HSE06 predicts that Ga_Ge (next to 1 Ge and 3 Si) in GeSi₄Sn (space group P3m1, No. 156) (1 in every 6 substituted) has a substitutional energy of 0.06 eV.

TM gives Ga substituting for B in CuBS2 (space group I-42d) (1 in 10) (remark: doubtful: it includes the strain energy of another functional's geometry) a substitutional energy of -0.38 eV.

SCAN+rVV10 predicts that I_Te (site 2 of 5) in ordered PtS₀.₇₅Te₁.₂₅ (space group P3m1, No. 156) (1 in every 20 substituted) has a substitutional energy of 0.85 eV.

vdW-DF gives Lu_V in rutile O₂V (space group P4₂/mnm, No. 136) (1 in every 8 substituted) (remark: doubtful: it includes the strain energy of another functional's geometry) a substitutional energy of -1.79 eV.

r²SCAN gives Sb_Mn in manganese cobalt germanide MnCo₂Ge (space group Fm3̄m, No. 225) (1 in every 8 substituted) a substitutional energy of 2.48 eV.

r²SCAN gives P_Se (site 3 of 5) in ordered Cd₀.₈₇₅Zn₀.₁₂₅Se₀.₆₂₅Te₀.₃₇₅ (space group P3m1, No. 156) (1 in every 15 substituted) a substitutional energy of 2.04 eV.

r2SCAN+rVV10 gives Bi_Sn (site 1 of 2) in lead tin telluride PbSn₃Te₄ (space group Cmmm, No. 65) (1 in every 12 substituted) (remark: doubtful: it includes the strain energy of another functional's geometry) a substitutional energy of 0.79 eV.

PET-MAD-S 1.6 (machine-learned potential) predicts that La_Sr in Sr-Ca-Ga compound SrCa₂Ga₂ (space group I4/mmm, No. 139) (1 in every 5 substituted) has a substitutional energy of -0.11 eV.

rVV10 gives P substituting for S (next to 2 Hf and 1 V) in Hf2ZrVS8 (space group P2/m) (1 in 16) a substitutional energy of 1.76 eV.

PBEsol predicts that Sb_P in wurtzite BP (1 in every 36 substituted) has a substitutional energy of 2.55 eV.

r²SCAN predicts that Zn_Al in scandium vanadium aluminum oxide Sc₂VAlO₆ (space group R3, No. 146) (1 in every 4 substituted) (remark: doubtful) has a substitutional energy of 3.77 eV.

r²SCAN predicts that Cu substituting for Te (site 1 of 5) in Ga7Te10 (space group R32) (1 in 20) (remark: doubtful: it includes the strain energy of another functional's geometry) has a substitutional energy of 3.38 eV.

r²SCAN predicts that Ti_Al (site 2 of 2) in calcium aluminum oxide CaAl₂O₄ (space group P2₁/m, No. 11) (1 in every 16 substituted) has a substitutional energy of 1.36 eV.

PBEsol gives B_C (site 2 of 8) in C₈Si₇W (space group Pm, No. 6) (1 in every 16 substituted) a substitutional energy of 1.10 eV.

HSE06 predicts that Au_Ni (next to 2 Co, 3 Ni and 6 Si) in cobalt nickel silicide Co₃Ni₃Si₄ (space group Pmm2, No. 25) (1 in every 12 substituted) (remark: doubtful: it includes the strain energy of another functional's geometry) has a substitutional energy of 1.01 eV.

r²SCAN gives Pt_Ni in Ir-Ni compound Ir₃Ni (space group P4/mmm, No. 123) (1 in every 8 substituted) a substitutional energy of 0.31 eV.

r2SCAN+SOC predicts that Nb_Zr in Zr-Ni-Ga compound ZrNiGa (space group P6̄2m, No. 189) (1 in every 9 substituted) (remark: doubtful: it includes the strain energy of another functional's geometry) has a substitutional energy of 0.96 eV.

HSE06 predicts that Zr_Y (next to 1 Sc, 8 Y and 4 Zn) in Y-Sc-Zn compound Y₂ScZn (space group P4mm, No. 99) (1 in every 16 substituted) has a substitutional energy of 0.57 eV.

LAK predicts that Na substituting for Li in LiO (space group P42/mnm) (1 in 16) (remark: doubtful: it includes the strain energy of another functional's geometry) has a substitutional energy of 0.93 eV.

PET-MAD-S 1.6 (machine-learned potential) gives Pb substituting for In (site 1 of 2) in InGaAlSb3 (space group P3m1) (1 in 6) a substitutional energy of 0.86 eV.

SevenNet-0 (machine-learned potential) gives Ti substituting for Ga in Ga2Se2Te (space group I41md) (1 in 16) a substitutional energy of -1.03 eV.

HSE06 predicts that Te_Zn in O₄SiZn₂-II (1 in every 8 substituted) (remark: doubtful: it includes the strain energy of another functional's geometry) has a substitutional energy of 5.02 eV.

r²SCAN gives Zn substituting for Cu (site 1 of 2) in Cu3BiSe4 (space group Pmn21) (1 in 12) a substitutional energy of -1.01 eV.

PBEsol gives Se substituting for Bi (site 2 of 2) in BaBiO3 (space group R3) (1 in 8) (remark: doubtful: two programs disagree under PBEsol) a substitutional energy of 1.13 eV.

r2SCAN+D3(BJ)-ATM gives Re_Nb (12-fold site) in niobium telluride Nb₅Te₄ (space group I4/m, No. 87) (1 in every 25 substituted) a substitutional energy of 0.45 eV.

TM predicts that Pd_Au in Au-Ag compound AuAg₂ (space group Fddd, No. 70) (1 in every 8 substituted) (remark: doubtful: it includes the strain energy of another functional's geometry) has a substitutional energy of -0.08 eV.

r²SCAN gives Cu_Ni in strontium nickel silicide Sr₂NiSi₃ (space group Pmm2, No. 25) (1 in every 4 substituted) a substitutional energy of 0.23 eV.

r2SCAN+SOC predicts that Si substituting for As in Ta4AuC2As (space group P-6m2) (1 in 4) has a substitutional energy of 0.40 eV.

LDA gives Ti_V in gurimite (Ba₃O₈V₂) (1 in every 4 substituted) (remark: doubtful: it includes the strain energy of another functional's geometry) a substitutional energy of 1.74 eV.

HSE06 gives Si_As in ordered Ba₀.₅Ca₀.₅As (space group P6̄m2, No. 187) (1 in every 16 substituted) (remark: doubtful: it includes the strain energy of another functional's geometry) a substitutional energy of 2.29 eV.

HSE06 gives Si substituting for P (site 2 of 6) in WMo3P6As2 (space group Cm) (1 in 18) a substitutional energy of 0.71 eV.

r²SCAN gives As_Au in L12-ordered Au₃Cu (1 in every 24 substituted) a substitutional energy of 0.93 eV.